Computed values

When single Ga atom on freestanding 1T-PtSe2 monolayer with two Se vacancies at nearest sites on opposite faces (relaxed adsorbed position, 46 atoms per periodic cell of the sheet) is calculated with HSE06+rVV10 on r2SCAN+rVV10 geometries, the highest occupied molecular orbital (HOMO) energy with respect to the vacuum on the atom's side of the sheet is -5.61 eV and the lowest unoccupied molecular orbital (LUMO) energy with respect to the vacuum on the atom's side of the sheet is -4.92 eV. When single Nb atom on freestanding monolayer 1H-WSe2 with one W and three adjacent Se atoms removed from the upper face (as adsorbed, incident from above, supercell with 77 atoms in the sheet) is calculated with HSE06+rVV10 on r2SCAN+rVV10 geometries, the highest occupied molecular orbital (HOMO) energy with respect to the vacuum on the atom's side of the sheet is -5.61 eV and the lowest unoccupied molecular orbital (LUMO) energy with respect to the vacuum on the atom's side of the sheet is -5.28 eV. We ran HSE06+rVV10 on r2SCAN+rVV10 geometries on Cd adatom on free-standing 1L 1H-MoTe2 with one V_Mo point defect (relaxed adsorbed position, 62 atoms per periodic cell of the sheet) and found that its highest occupied molecular orbital (HOMO) energy with respect to the vacuum on the atom's side of the sheet is -4.89 eV and its lowest unoccupied molecular orbital (LUMO) energy with respect to the vacuum on the atom's side of the sheet is -4.08 eV. When one Cr adatom on freestanding perfect 1H-WSe2 monolayer with the in-plane lattice expanded by 4% biaxially (relaxed adsorbed position, 81 atoms per periodic cell of the sheet) is calculated with r2SCAN+rVV10 (remark: the spin state depends on the k-mesh), the highest occupied molecular orbital (HOMO) energy with respect to the vacuum on the atom's side of the sheet is -4.08 eV and the lowest unoccupied molecular orbital (LUMO) energy with respect to the vacuum on the atom's side of the sheet is -3.97 eV. We ran HSE06+rVV10 on r2SCAN+rVV10 geometries on one Ca atom on suspended single-layer 1H-MoTe2 with two vertically aligned Te vacancies, one per face (relaxed adsorbed position, 61 atoms per periodic cell of the sheet) and found that its highest occupied molecular orbital (HOMO) energy with respect to the vacuum on the atom's side of the sheet is -4.67 eV and its lowest unoccupied molecular orbital (LUMO) energy with respect to the vacuum on the atom's side of the sheet is -3.51 eV.